DFT results

phonons alone in PBEsol, at 300 K predicts that Ti₄MgN₅ (space group I4/m) has a mean free path of electrons at 300 K of 5.9 nm. hybrid DFT (HSE06) gives Zn2GeS4 (space group I-4) (temperature: 300) a lattice thermal conductivity along c at 300 K by the Boltzmann equation in HSE06 of 10.65 W/(m K) and a rise in the lattice thermal conductivity in HSE06 at 300 K with one isotope of each element of 4.34 %. r2SCAN+U predicts that Li2Co(CO3)2 (space group P21/c) has a largest atomic moment of 2.62 μB, a magnetisation of 0.00 T and a lead of parallel spins over the best other order of -1 meV per magnetic atom. r2SCAN+rVV10 predicts that Mo₂HfO₈ (space group P3̄m1) has an electrons' distance to the next band at their edge of 0.00 eV, a holes' least distance to the next band, among the states near their edge of 0.00 eV, a hole mass in the lightest direction of 3.90 mₑ, a hole mass in the heaviest direction of 4.64 mₑ, a distance from the holes' edge to the other spin's of 0.00 eV and a holes' distance to the next band at their edge of 0.23 eV.